When KLuS2 (space group R-3m) is calculated with r²SCAN, the formation energy from the elements is -2.15 eV per atom.